Simulation summary

Crystal & Case & Method & Remark & Bond length O-Si [Å] & Bond length O-N (to the adsorbate) [Å] \\
\hline
am-SiO2 with a surface OH concentration of 4.1 per nm² & surface O atom (bonded to Si, and to N of the adsorbate; 1.1 Å below the adsorbate-free surface's top heavy atom) beside adsorbed atomic N, surface coverage 0.69 nm⁻² & r2SCAN+rVV10 & one small patch, and a learned potential made the glass; the surface is metastable, as it has a lower form; a bond of the surface opens & 1.70 & 1.37 \\